First-principles data

| Crystal | Symmetry | Case | Theory | E_vac − EF [eV] |
|---|---|---|---|---|
| intermetallic WRu | R-3m | (11-20)-oriented surface, d_slab = 4.1 Å | r2SCAN+SOC | 4.06 |
| chromium niobium oxide CrNbO4 | I-4m2 | (1 0 0)-oriented surface, d_slab = 5.8 Å | AM05 | 4.39 |